Simulation summary

According to DFT-HSE06, monoclinic ordered Hf0.25Zr0.5Ti0.25O2 (Pm) has a calculated lowest direct band-gap energy E_dir of 5.232 eV.
According to DFT-r2SCAN, monoclinic Mg2Cd3Sn3O8 (C2) has a calculated lowest direct band-gap energy E_dir of 1.417 eV.
At the rSCAN level, trigonal ordered GaP0.5As0.5 (P3m1) (+2.4% (0001) biaxial strain) shows a calculated lowest direct band-gap energy E_dir of 0.913 eV. In experiments on GaP0.5As0.5 (alloy, F-43m), the smallest direct gap is 2.04 eV (polycrystal, 1e+17 carriers per cm³, 300 K, electroreflectance).
According to HSE06@PBE, a sheet of SnSSe (uniaxial ΔL/L0 = -1.5% along the in-plane direction orthogonal to a shortest lattice vector) has a calculated lowest direct band-gap energy E_dir of 2.092 eV.
At the DFT-PBE level, Ba3HfO5 (I4/mcm) shows a calculated lowest direct band-gap energy E_dir of 2.695 eV.
At the HSE06@PBE level, chalcopyrite MgSnAs2 shows a calculated lowest direct band-gap energy E_dir of 1.163 eV.
According to DFT-PBE, orthorhombic ordered Rb0.5K0.5TaO3 (Amm2) has a calculated lowest direct band-gap energy E_dir of 2.217 eV.
According to rVV10, tetragonal LuSiGeNbO8 (I-4m2) (at 8 GPa) has a calculated lowest direct band-gap energy E_dir of 3.139 eV.
At the DFT-PBE level, a sheet of PtSe2 (on the lattice of PtS2) shows a calculated lowest direct band-gap energy E_dir of 1.305 eV.
At the DFT-PBE level, hexagonal Sc2GaN3 (P6_3/mmc) shows a calculated lowest direct band-gap energy E_dir of 1.272 eV.
At the DFT-r2SCAN level, monoclinic ordered Ga0.5Al0.5BN2 (Cm) (biaxially strained by -3% in the (100) plane, cell otherwise fixed) shows a calculated lowest direct band-gap energy E_dir of 4.614 eV.
At the rev-vdW-DF2 level, tetragonal ordered Ba0.5Sr0.5HfO3 (P4/mmm) (uniaxial strain ∥ [001]: +1.2%) shows a calculated lowest direct band-gap energy E_dir of 4.012 eV.